DFT results

Compound; Symmetry; System; Theory; Remark; Fermi contact hyperfine constant of ⁷⁵As [MHz]; Axial component T of the As-75 hyperfine tensor (A∥ = a_iso + 2T) [MHz]
zinc-blende GaP; F-43m; As on Ga's site, charge -1, spin 1/2, about C3v symmetry, nucleus: As with 3 P at 2.40 to 2.42 Å, part of the defect and with the most spin; HSE06; "the isotropic part lacks core polarization; in a test radical the isotropic part was over 25% off the all-electron value"; 1618; 114
GaAs; -; substitutional tungsten on the gallium site, charge 0, spin 1/2, about D2d symmetry, nucleus: As with 1 W at 2.45 Å and 3 Ga at 2.47 Å, 2.45 Å from the atom with the most spin, mean of 4 alike; HSE06; "the ground state is unsure; the isotropic part lacks core polarization; in a test radical the isotropic part was over 25% off the all-electron value"; -50.5; -4.11
4H-SiC; -; defect pair of substitutional chlorine on the carbon site and substitutional arsenic on the silicon site, 4H polytype, charge +1, spin 1/2, on the hexagonal site of C and the hexagonal site of Si, about Cs symmetry, nucleus: As with 3 C at 1.91 Å and 3 Si at 2.51 Å, part of the defect, 4.23 Å from the atom with the most spin; PBEsol on HSE06 geometries; "rough, as it's sensitive to the k-mesh; the isotropic part lacks core polarization; in a test radical the isotropic part was over 25% off the all-electron value"; 12.3; 0.29
GaN; -; defect pair of substitutional manganese on the gallium site and substitutional arsenic on the nitrogen site, charge 0, spin 2, about C3v symmetry, nucleus: As with 3 Ga at 2.30 Å and 1 Mn at 2.31 Å, part of the defect, 2.31 Å from the atom with the most spin; DD-PBE0 on HSE06 geometries; the isotropic part lacks core polarization; -49.7; -18.4